DFT results

According to r2SCAN meta-GGA, Ta3Mn4Ga in No. 123 has a field gradient Vzz (Ga) of -3.15 ×10²¹ V/m², a field gradient's asymmetry (Ga) of 0.00, a quadrupole coupling size (Ga) of 13.0 MHz and a highest NQR line (Ga) of 6.51 MHz.

According to r²SCAN+rVV10, Rb2MnSeS2 in C2/m has a field gradient Vzz (Mn) of -2.78 ×10²¹ V/m², a field gradient's asymmetry (Mn) of 0.05, a quadrupole coupling size (Mn) of 22.1 MHz, a highest NQR line (Mn) of 6.64 MHz, a field gradient Vzz (Se) of 19.7 ×10²¹ V/m² and a field gradient's asymmetry (Se) of 0.79.